| Crystal | System | Theory | Remark | AEA [eV] |
|---|---|---|---|---|
| gaseous CoO | name: cobalt monoxide | ωB97M-V//ωB97X-D3(BJ) | not checked against measurements; a ground state's spin is unsure | 1.51 |
| gaseous Fe(Me-amd) | name: (N,N'-dimethylacetamidinato)iron | ωB97M-V//ωB97X-D3(BJ) | not checked against measurements; a ground state's spin is unsure | 0.52 |